We ran r2SCAN meta-GGA on Ta5Cr2 intermetallic [R-3m] ((0001) in-plane biaxial strain of +1.5%) and found that its lattice constant a is 4.596 Å, its lattice constant c is 18.86 Å, its density is 14.56 g/cm³, its mean distance to the nearest neighbour is 2.606 Å, its shortest distance from Ta to its first shell of neighbours is 2.572 Å and its longest distance from Ta to its first shell of neighbours is 3.221 Å.
We ran r2SCAN meta-GGA on HfAu5Zn4 intermetallic [P4/mmm] ((001) in-plane biaxial strain of +2%) and found that its lattice constant a is 3.207 Å, its lattice constant c is 16.01 Å, its density is 14.36 g/cm³, its mean distance to the nearest neighbour is 2.760 Å, its shortest distance from Zn to its first shell of neighbours is 2.737 Å and its longest distance from Zn to its first shell of neighbours is 2.762 Å.